clean (0001) facet of Ru, reaction [C6H4FN]H* + Ru(EtCp)2 → [C6H4FN]Ru(EtCp)* + EtCpH (Ru(EtCp)2 = bis(ethylcyclopentadienyl)ruthenium) at a full inhibitor layer of FC6H4NH2 (bound by FC6H4NH2 → C6H5NF* + ½ H2; 2.5 per nm²), 1.57 nm² cell, gas at 10 Pa by transition-state theory on rev-vdW-DF2//r²SCAN+rVV10 (remark: not checked against measurements; with estimated vibrations) => lg(r_net / s⁻¹) per site, competing pathways excluded, T = 150 °C -22.1, lg(r_net / s⁻¹) per site, competing pathways excluded, T = 250 °C -18.2, lg(r_net / s⁻¹) per site, competing pathways excluded, T = 350 °C -15.5
clean (111) facet of Cu, reaction Ru(C6H6)(chd) → C12H13Ru* + H* (by C-H scission; Ru(C6H6)(chd) = (benzene)(1,3-cyclohexadiene)ruthenium), 0.88 nm² cell, gas at 10 Pa by transition-state theory on optB88-vdW//r²SCAN+rVV10 (remark: r2SCAN+rVV10 missed its lab check on sticking probabilities; assumes that the H is carried off) => lg(r_net / s⁻¹) per site, competing pathways excluded, T = 150 °C -1.8, lg(r_net / s⁻¹) per site, competing pathways excluded, T = 250 °C -1.6, lg(r_net / s⁻¹) per site, competing pathways excluded, T = 350 °C -1.4, lg(r_net / s⁻¹) per site, competing pathways excluded, T = 450 °C -1.2
TiN(111) ending in a complete oxygen layer at the would-be nitrogen sites, with every third O atom bonded to H, reaction C6H11O* + H* → C6H12O at a full inhibitor layer of 3-hexyne (bound by hexyne + H* → C6H11*; 3.1 per nm²), 1.62 nm² cell by transition-state theory on rev-vdW-DF2//r²SCAN+rVV10 (remark: r2SCAN+rVV10 missed its lab check on layers' densities and losses; the loss may only thin the layer) => lg(r_net / s⁻¹) per site, competing pathways excluded, T = 150 °C -7.0, lg(r_net / s⁻¹) per site, competing pathways excluded, T = 250 °C -2.3, lg(r_net / s⁻¹) per site, competing pathways excluded, T = 350 °C 0.3, lg(r_net / s⁻¹) per site, competing pathways excluded, T = 450 °C 2.1
W(110)-(2×1)-O (0.5 ML, threefold hollow sites), reaction MoCl5 → MoCl4* + Cl* at a full inhibitor layer of aniline (bound by aniline → C6H6N* + ½ H2; 3.5 per nm²), less one molecule per cell,, 1.70 nm² cell, gas at 10 Pa by transition-state theory on r²SCAN+rVV10 (remark: not checked against measurements; a structure isn't fully relaxed; an unconfirmed saddle; the product can fall back, so it assumes a further step that takes 1 s; with estimated vibrations) => lg(r_net / s⁻¹) per site, competing pathways excluded, T = 250 °C 0.9, lg(r_net / s⁻¹) per site, competing pathways excluded, T = 400 °C 0.7, lg(r_net / s⁻¹) per site, competing pathways excluded, T = 550 °C 0.5
β-phase Si3N4(0001) covered by 6.0 OH and 6.0 NH per nm², reaction O-H* + Ru(C6H6)(chd) → O-Ru(chd)(C6H6·H)* (Ru(C6H6)(chd) = (benzene)(1,3-cyclohexadiene)ruthenium), 1.50 nm² cell, gas at 10 Pa by transition-state theory on rev-vdW-DF2//r²SCAN+rVV10 (remark: this method missed its lab check on sticking probabilities; a lower path may exist; the product can fall back, so it assumes a further step that takes 1 s; the slab has a lower form; with estimated vibrations) => lg(r_net / s⁻¹) per site, competing pathways excluded, T = 150 °C -21.3, lg(r_net / s⁻¹) per site, competing pathways excluded, T = 250 °C -20.2, lg(r_net / s⁻¹) per site, competing pathways excluded, T = 350 °C -19.3, lg(r_net / s⁻¹) per site, competing pathways excluded, T = 450 °C -18.7
a-HfO2 with a surface OH coverage of 6.7 per nm², reaction OH* + toluidine → C7H8N* + H2O (toluidine = p-toluidine), 1.19 nm² cell, gas at 10 Pa by transition-state theory on r²SCAN+rVV10 (remark: this method missed its lab check on sticking probabilities; one patch of a glass that a learned potential made) => lg(r_net / s⁻¹) per site, competing pathways excluded, T = 150 °C -5.9, lg(r_net / s⁻¹) per site, competing pathways excluded, T = 250 °C -2.3, lg(r_net / s⁻¹) per site, competing pathways excluded, T = 350 °C -1.5, lg(r_net / s⁻¹) per site, competing pathways excluded, T = 450 °C -1.0
amorphous SiO2 with 4.1 OH per nm², reaction O-[C6H15Si]* + HfCl4 → O-HfCl3* + [C6H15Si]Cl at a full inhibitor layer of (tert-butyl)(dimethylamino)dimethylsilane (bound by SiMe2(tBu)(NMe2) + H* → SiC6H15* + C2H7N; 2.1 per nm²), 1.45 nm² cell, gas at 10 Pa by transition-state theory on HSE06-D3(BJ)//r²SCAN+rVV10 (remark: not checked against measurements; one patch of a glass that a learned potential made; the slab has a lower form; with estimated vibrations) => lg(r_net / s⁻¹) per site, competing pathways excluded, T = 150 °C -20.2, lg(r_net / s⁻¹) per site, competing pathways excluded, T = 250 °C -16.5, lg(r_net / s⁻¹) per site, competing pathways excluded, T = 350 °C -13.9
bare Mo(110), reaction Si(NCO)4 → Si(NCO)3* + NCO* at a full inhibitor layer of butanethiol (bound by BuSH → C4H9S* + ½ H2; 5.9 per nm²), 1.54 nm² cell, gas at 10 Pa by transition-state theory on r²SCAN+rVV10 (remark: not checked against measurements; from a constrained structure, not a true saddle; the inhibitors move aside, over an unknown barrier; the top may be a constrained point on the way into the layer; with estimated vibrations) => lg(r_net / s⁻¹) per site, competing pathways excluded, T = 150 °C -35.6, lg(r_net / s⁻¹) per site, competing pathways excluded, T = 250 °C -30.0, lg(r_net / s⁻¹) per site, competing pathways excluded, T = 350 °C -26.2
a-Al2O3 with a surface OH coverage of 7.2 per nm², reaction O-[C8H11O2Si]* + MoCl5 → O-MoCl4* + [C8H11O2Si]Cl at a full inhibitor layer of trimethoxy(phenyl)silane (bound by SiPh(OMe)3 + H* → SiC8H11O2* + CH4O; 1.8 per nm²), 1.11 nm² cell, gas at 10 Pa by transition-state theory on r²SCAN+rVV10 (remark: not checked against measurements; a product has no bond to the surface, and might desorb; an unconfirmed saddle; one patch of a glass that a learned potential made; other bonds change too; the separated products may be too high; the slab has a lower form; with estimated vibrations) => lg(r_net / s⁻¹) per site, competing pathways excluded, T = 250 °C -1.3, lg(r_net / s⁻¹) per site, competing pathways excluded, T = 400 °C -1.2, lg(r_net / s⁻¹) per site, competing pathways excluded, T = 550 °C -1.2
amorphous MoO3 with 4.1 OH per nm² (a model of molybdenum's native oxide), reaction Ru(EtCp)2 → C14H17Ru* + H* (by C-H scission; Ru(EtCp)2 = bis(ethylcyclopentadienyl)ruthenium) at a full inhibitor layer of butylphosphonic acid (bound by BuPO3H2 + OH* → PC4H10O3* + H2O; 3.4 per nm²), 1.46 nm² cell, gas at 10 Pa by transition-state theory on rev-vdW-DF2//r²SCAN+rVV10 (remark: not checked against measurements; a structure isn't fully relaxed; from a constrained structure, not a true saddle; one patch of a glass that a learned potential made; the product can fall back, so it assumes a further step that takes 1 s; with estimated vibrations) => lg(r_net / s⁻¹) per site, competing pathways excluded, T = 350 °C -17.6